Simulation summary

Within r²SCAN molecular dynamics, one impact of a neutral 25 eV Ar atom on Si(100)-(2×1), with one H on each dimer atom, after adding 5.1 HCl per nm² (incident along the normal, aimed at a point 0.1 Å from the highest Si atom, on a line that passes 1.65 Å from Cl 1.1 Å above the top and 0.10 Å from Si at the top, slab at 0 K) (remark: not checked against measurements; one trajectory, not a mean) is found to have a rotational and vibrational kinetic energy of the SiCl2 ejected from the front (as it comes clear) of 0.72 eV.